Calculated properties

[r²SCAN+U] Hg2NiTeO6 (space group R-3, No. 148): Te 5p PDOS per atom integrated over occupied states = 1.2, band center ε_5p − E_VBM of occupied Te states = -5.70 eV, O 2p PDOS per atom integrated over occupied states = 5.1, band center ε_2p − E_VBM of occupied O states = -2.74 eV
[r²SCAN] Na2C2 (space group Immm): conduction-band effective mass along a = 0.70 mₑ, me*[010] = 0.70 mₑ, electron effective mass along the c axis = 1.4 mₑ
[r²SCAN] Sc3Nb (space group Pmm2, No. 25): formation energy per atom = 0.12 eV per atom
[r²SCAN] La3Ni3Ga2 (space group Cmcm, No. 63): mean atomic volume = 20.6 Å^3/atom
[r²SCAN with spin–orbit coupling] BaY2F8 (space group C2/m): Eg (r2SCAN+SOC) = 7.98 eV
[r²SCAN] Zr8O2N3 (space group C2/m, No. 12): elastic constant C11 = 320 GPa, elastic constant C12 = 102 GPa, elastic constant C13 = 129 GPa, elastic constant C22 = 336 GPa, elastic constant C23 = 121 GPa, elastic constant C33 = 321 GPa
[r²SCAN] ordered Cs0.5Rb1.5ZnH4 (space group P-3m1, No. 164): electron effective mass m* = 0.76 mₑ
[r²SCAN] LaFeNiAs2 (space group I-4m2, No. 119): electric field gradient (EFG) Vzz at lanthanum nuclei = -0.59 ×10²¹ V/m², La quadrupolar asymmetry parameter ηQ = 0.33, magnitude of e²qQ/h at the La site = 2.96 MHz, highest NQR transition frequency for La = 0.627 MHz, electric field gradient (EFG) Vzz at iron nuclei = 3.58 ×10²¹ V/m², Fe quadrupolar asymmetry parameter ηQ = 0.02
[r²SCAN] Fe5B2P (space group I4/mcm, No. 140): logarithmic derivative of the magnetic moment with respect to volume = 0.96, B = 205 GPa
[r²SCAN+U+rVV10] Co(NO3)2·2H2O (space group P21/c, No. 14): effective hole mass along a direction tilted 11° from the c axis = 7.8 mₑ, hole effective mass along the b axis = 11 mₑ, effective hole mass along a direction tilted 11° from the normal to the b–c plane = 28 mₑ
[r²SCAN+rVV10] CsSmTe2 (space group R-3m): formation energy per atom = -1.68 eV per atom
[r²SCAN] Au3As (space group Pmmn, No. 59): formation energy per atom = 0.15 eV per atom